Computed values

According to r²SCAN, orthorhombic YSbO3 [Pnma] has a mass density of 5.82 g/cm³, a decomposition energy ΔE_d (compound minus competing phases) of 151 meV per atom and an E_coh of 5.60 eV atom⁻¹.